La2O2(SO4) [I-42m]
functional: r²SCAN
closest S–O contact distance: 1.47 angstrom
closest La–O contact distance: 2.42 angstrom

orthorhombic titanium platinum silicide Ti₃Pt₄Si₄ [Immm, #71]
functional: r²SCAN
closest Pt–Si contact distance: 2.31 angstrom
closest Ti–Si contact distance: 2.70 angstrom

orthorhombic Zr₃Ti₃Au₂ intermetallic [Pmm2, #25]
functional: r²SCAN
minimum Ti–Ti interatomic distance: 2.61 angstrom
closest Zr–Ti contact distance: 2.61 angstrom
minimum Zr–Zr interatomic distance: 2.64 angstrom
closest Ti–Au contact distance: 2.93 angstrom
closest Zr–Au contact distance: 2.94 angstrom

tetragonal YTi₂Pt₉ intermetallic [P4/mmm, #123]
functional: r²SCAN
closest Ti–Pt contact distance: 2.71 angstrom
minimum Pt–Pt interatomic distance: 2.75 angstrom
closest Y–Pt contact distance: 2.82 angstrom

V5Au [Cmmm]
functional: r²SCAN
minimum V–V interatomic distance: 2.47 angstrom
closest V–Au contact distance: 2.68 angstrom

monoclinic MnPd₆In₃ intermetallic [P2₁/m, #11]
functional: r²SCAN
closest Mn–Pd contact distance: 2.67 angstrom
closest Pd–In contact distance: 2.68 angstrom

trigonal potassium barium iron fluoride KBaFeF₆ [P312, #149]
functional: r2SCAN+U
closest Fe–F contact distance: 1.95 angstrom
closest K–F contact distance: 2.55 angstrom
closest Ba–F contact distance: 2.62 angstrom

orthorhombic lanthanum iridium silicide La₃Ir₂Si₂ [Cmcm, #63]
functional: r²SCAN
closest Ir–Si contact distance: 2.47 angstrom
closest La–Ir contact distance: 3.03 angstrom

monoclinic S [Cc, #9]
functional: r2SCAN+rVV10
minimum S–S interatomic distance: 1.98 angstrom

orthorhombic CuPF₇ [Imma, #74]
functional: r²SCAN
closest P–F contact distance: 1.58 angstrom
closest Cu–F contact distance: 1.84 angstrom

Ba5(PO4)3F [P63/m]
functional: r²SCAN
closest P–O contact distance: 1.55 angstrom
closest Ba–F contact distance: 2.55 angstrom
closest Ba–O contact distance: 2.66 angstrom

tetragonal potassium calcium magnesium arsenide K₂CaMgAs₂ [P-4m2, #115]
functional: r2SCAN+rVV10
closest Ca–As contact distance: 2.84 angstrom
closest Mg–As contact distance: 2.84 angstrom
closest K–As contact distance: 3.36 angstrom

triclinic C₁₃H₁₄N₂O₂ [P-1, #2]
functional: r2SCAN+rVV10
closest H–N contact distance: 1.02 angstrom
closest C–H contact distance: 1.07 angstrom
closest C–O contact distance: 1.22 angstrom
closest C–N contact distance: 1.34 angstrom

hexagonal rubidium potassium sulfide RbKS₂ [P-62m, #189]
functional: r2SCAN+rVV10
minimum S–S interatomic distance: 2.13 angstrom
closest K–S contact distance: 3.17 angstrom
closest Rb–S contact distance: 3.29 angstrom

tetragonal hafnium manganese boride Hf₂MnB₂ [P4/mbm, #127]
functional: r²SCAN
minimum B–B interatomic distance: 1.81 angstrom
closest Hf–B contact distance: 2.45 angstrom
closest Mn–B contact distance: 2.48 angstrom

monoclinic potassium magnesium vanadium bromide KMgVBr₆ [C2/c, #15]
functional: r2SCAN+U+rVV10
closest V–Br contact distance: 2.54 angstrom
closest Mg–Br contact distance: 2.65 angstrom
closest K–Br contact distance: 3.21 angstrom